Calculated properties

PBE predicts that the (1 1 1) CaF2-type CoSi2 surface (film thickness 18.6 Å) has a work function of 5.10 eV. When CoSi2 (Fm-3m) is measured, the work function is 4.4 eV.

rev-vdW-DF2 predicts that a 2D sheet of NiSb2Te4 in R-3m (2-layer stack) has a work function of 4.40 eV.

PBE gives the (11-20) RuIr surface in R-3m (film thickness 4.1 Å) a work function of 4.66 eV.

LDA gives the (0 1 0) Ag2Ni3Sn2 surface in Cm (film thickness 4.0 Å) a work function of 4.70 eV.

PBE predicts that the (1 1 0) RhPtPb4 surface in Cmme (film thickness 7.6 Å) has a work function of 3.92 eV.

PBE predicts that a (100) film of CaCO (about 9 Å thick) has a work function of 2.64 eV.

LDA predicts that the (1 1 0) Heusler LiIrGa2 surface (film thickness 8.5 Å) has a work function of 4.12 eV.

RPBE gives the (0 0 1) TiGeSi surface in C2/c (film thickness 8.7 Å) a work function of 3.68 eV.